Computed values

## orthorhombic NbZrSi₂ [Immm]
PBE results
heat of formation: -0.45 eV/atom

## tetragonal TiPbO₃
PBE results
heat of formation: -2.34 eV/atom
experiment: formation enthalpy = -286.5 kcal/mol (distorted CaTiO3 type, 298 K)

## orthorhombic Ni₃Pt₃CoMn [Pmm2], SL with (m, n) = (1, 1)
PET-OMat-S (machine-learned potential) results
heat of formation: -0.17 eV/atom

## tetragonal AlScN₂ [I4₁/amd]
SevenNet-0+D3(BJ) (machine-learned potential) results
heat of formation: -1.68 eV/atom

## rhombohedral Zn₃Mg₃S₄Se₂ [R3], SL with (m, n) = (1, 1)
PBEsol results
heat of formation: -1.05 eV/atom

## tetragonal Al₂Ni₂RuCuTi₂ [P4mm], SL with (m, n) = (1, 1)
PBE results
heat of formation: -0.50 eV/atom

## In2SeS, sheet
PBE+D3(BJ) results
heat of formation: -0.48 eV/atom

## monoclinic Sn₂CuAu₃Sb₂ [P2/m], SL with (m, n) = (1, 1)
PBE results
heat of formation: -0.09 eV/atom

## monoclinic WTaGeSi₃ [Cm]
PBEsol results
heat of formation: -0.39 eV/atom

## monoclinic CrW₂NbAsP [Pm], SL with (m, n) = (2, 2)
r2SCAN results
remark: doubtful: it includes the strain energy of another functional's geometry
heat of formation: -0.12 eV/atom

## monoclinic In₃Mg₃Si₂ [Pm]
PBEsol results
remark: doubtful: it includes the strain energy of another functional's geometry
heat of formation: 0.07 eV/atom

## hexagonal CaCsCl₃ [P6₃/mmc]
PBE results
heat of formation: -2.28 eV/atom

## trigonal Cd₂STe [P3m1]
PET-MAD-S 1.6 (machine-learned potential) results
heat of formation: -0.65 eV/atom

## monoclinic ZnCd₃S₂Se₂ [Pm]
PBEsol results
remark: doubtful: it includes the strain energy of another functional's geometry
heat of formation: -0.61 eV/atom

## hexagonal AlAs [P6₃mc]
PBE results
heat of formation: 0.19 eV/atom
experiment: AlAs (F-43m): formation enthalpy = -116.3 kJ/mol (298.15 K)

## orthorhombic Pd₂GeSi [Pmn2₁]
revPBE results
remark: doubtful: it includes the strain energy of another functional's geometry
heat of formation: -0.46 eV/atom

## monoclinic Si₃Ge₃Sn₂ [Pm], SL with (m, n) = (1, 1)
r2SCAN results
heat of formation: 0.12 eV/atom

## orthorhombic PtNiCo₂Si₄ [Pmm2], SL with (m, n) = (1, 1)
PBEsol results
heat of formation: -0.56 eV/atom

## trigonal Sn₄S₄Se₃Te [P3m1]
LDA results
heat of formation: -0.35 eV/atom

## trigonal InScO₃ [P3̄m1], SL with (m, n) = (2, 2)
MACE-MPA-0 (machine-learned potential) results
heat of formation: -2.55 eV/atom

## Mg4SSe2Te [I-42m]
MACE-MPA-0 (machine-learned potential) results
heat of formation: -1.20 eV/atom

## In2Ga2Sb3As [Pm], 2 + 2 superlattice
SCAN results
remark: doubtful: it includes the strain energy of another functional's geometry
heat of formation: -0.14 eV/atom

## orthorhombic Fe₄AlZr [Pmma], SL with (m, n) = (2, 2)
PBE results
remark: doubtful: it includes the strain energy of another functional's geometry
heat of formation: -0.22 eV/atom

## monoclinic VAlSe₂S₂ [P2/m], SL with (m, n) = (2, 2)
PBE+D3(BJ) results
heat of formation: -0.75 eV/atom

## orthorhombic WTaSi₂C₄ [P222₁], SL with (m, n) = (2, 2)
PBEsol results
heat of formation: 0.30 eV/atom

## Ta2MoWN4 [P-6m2], 2 + 2 superlattice
r2SCAN results
heat of formation: -0.79 eV/atom

## IrO2, sheet
LDA results
heat of formation: -0.85 eV/atom

## InGaS2 [Pmn21]
PBE results
remark: doubtful: it includes the strain energy of another functional's geometry
heat of formation: -0.50 eV/atom

## monoclinic NbTaZr₂C₂N₂ [Pm], SL with (m, n) = (1, 1)
PBEsol results
heat of formation: -1.24 eV/atom

## trigonal Ge₂S₃Se [P3m1]
r2SCAN+D3(BJ) results
remark: doubtful: it includes the strain energy of another functional's geometry
heat of formation: -0.29 eV/atom

## Zn2PBr [P3m1]
PBE+D3(BJ) results
heat of formation: -0.41 eV/atom

## triclinic Ba₂AsPBr₂ [P1], SL with (m, n) = (1, 1)
LDA results
remark: doubtful: it includes the strain energy of another functional's geometry
heat of formation: -1.08 eV/atom